Pt2SnBi in Pmmn
functional: PBEsol
remark: without LO-TO splitting
highest zone-center phonon: 194 cm-1

SrPd4Bi2 in P42/mnm
functional: PET-OMat-S (machine-learned potential)
remark: without LO-TO splitting
highest zone-center phonon: 160 cm-1

IrIn$_2$O$_6$ in #58
functional: PBEsol
remark: without LO-TO splitting
highest zone-center phonon: 706 cm-1

Sr3As2 in Immm
functional: LDA
remark: without LO-TO splitting
highest zone-center phonon: 169 cm-1